Within revTPSS, Ir21B6Sn2 (Fm-3m) (under an applied pressure of 20 GPa) is found to have a calculated VBM–CBM gap of 0.00 eV.
Within DFT-HSE06, IrSnTe4 (P2/m) (P2/m atomic arrangement with 67% mixed pairs) is found to have a calculated VBM–CBM gap of 0.00 eV.
Bi3Sb2Te2 (C2/m) was studied in DFT-r2SCAN, where its calculated VBM–CBM gap equals 0.00 eV.
MgZnV2O6 (Amm2) (120° spiral spin structure) was studied in DFT-HSE06, where its calculated VBM–CBM gap equals 3.98 eV.